Formula & Space group & System & Method & Remark & Result \\
\hline
orthorhombic MgRhSi2 & Cmcm, No. 63 & Rh_Si (q = 0), 32-atom cell & HSE06 & - & density of states within about 0.4 eV of the Fermi level 0.258 states/eV per atom \\
La2Ir3RhSi4 & P-4m2 & - & r2SCAN & - & lattice constant a 4.120 Å; lattice constant c 10.40 Å \\
K2NaCrH6 & Fm-3m & (110) surface, 5.7 Å film & GAM & - & ionization energy 4.02 eV \\
orthorhombic ZrPd2Si2 & Cmc21, No. 36 & - & rev-vdW-DF2 & - & density of states within about 0.4 eV of the Fermi level 0.407 states/eV per atom \\
cubic MnRhNiGa & F-43m, No. 216 & V_Rh (q = 0), 32-atom cell & r2SCAN & - & mean outward shift of the defect site's first shell of neighbours -0.126 Å; largest shift of a host atom 0.178 Å \\
B2 ScZn & Pm-3m, No. 221 & V_Zn (q = 0), 32-atom cell, Sc-rich & PET-OMat-S (machine-learned potential) & - & defect formation energy 0.86 eV \\
orthorhombic Sr2NiSi3 & Pmm2, No. 25 & Si_Ni (q = 0), 24-atom cell, from the pure elements & MS1 & doubtful: it includes the strain energy of another functional's geometry & defect formation energy 0.56 eV \\
tetragonal TaNbIn & I4mm, No. 107 & (100) facet, 6.9 Å film & N12 & doubtful: it includes the strain energy of another functional's geometry & surface energy 2.35 J/m2 \\
CsCl-type LuCd & Pm-3m & (110) surface, 10.2 Å film & r2SCAN+SOC & - & work function 3.90 eV \\
orthorhombic Zr3TiN4 & Cmmm, No. 65 & H_i (q = 0), 32-atom cell, from the pure elements & LDA & doubtful: it includes the strain energy of another functional's geometry & defect formation energy 1.04 eV \\
monoclinic NaLiZnSe2 & C2/m, No. 12 & (110) facet, 7.6 Å film & PBEsol+D3(BJ) & - & ionization energy 5.31 eV \\
tetragonal MgSc2Zn & P4/mmm, No. 123 & O_i (q = 0), 32-atom cell & PBEsol & - & density of states within about 0.4 eV of the Fermi level 0.869 states/eV per atom \\
cubic Sr2OsH6 & Fm-3m, No. 225 & - & r2SCAN+D3(BJ)-ATM & - & calculated widest gap near the Fermi level 2.797 eV; calculated gap between filled and empty levels 2.797 eV \\
Ta2Ru3Pd3 & Pmmm & - & r2SCAN+SOC & - & density of states within about 0.4 eV of the Fermi level 0.674 states/eV per atom \\
CaNiSiGe2 & I4mm & (100) surface, 6.3 Å film & r2SCAN & - & surface energy 0.91 J/m2 \\
MgZn3Si2O8 & Imm2 & Li substituting for Mg, 1 in 4 & PBEsol & - & net spin moment of the cell 0.910 μB; largest spin moment on one atom 0.062 μB \\
tetragonal TaNbPd & P4/nmm, No. 129 & - & r2SCAN+SOC & - & density of states within about 0.2 eV of the Fermi level 0.735 states/eV per atom \\
monoclinic InAlBSb3 & Cm, No. 8 & (010) facet, 4.2 Å film & r2SCAN & - & mean distance to the nearest neighbour 2.391 Å; distance between the film's outermost nuclei 2.758 Å; shortest distance between two atoms 2.209 Å \\
hexagonal Hf3Ru3Ge2Si & P-62m, No. 189 & - & HISS & - & calculated band gap 0.00 eV \\
PtN2 & Pa-3 & Cr substituting for Pt, 1 in 8 & r2SCAN-L & - & substitution energy -1.23 eV \\
rhombohedral MgHgS2 & R-3m, No. 166 & (11-20) facet, 7.9 Å film & r2SCAN+D3(BJ) & - & calculated smallest direct gap 2.820 eV \\
rhombohedral Ba2LaRuO6 & R-3, No. 148 & C_O, 1 in 18 & MACE-MPA-0 (machine-learned potential) & not the ground state & substitution energy 5.37 eV \\
tetragonal HfTi2V2N5 & I4/mmm, No. 139 & (110) facet, 8.5 Å film & r2SCAN+SOC & - & work function 2.78 eV \\
W3SeS4Te & Cm & - & rev-vdW-DF2 & - & hole mass (harmonic mean over directions) 0.878 m_e; energy of mixing from W3Se5Te and W3S5Te in the Cm structure -5.263 meV/atom \\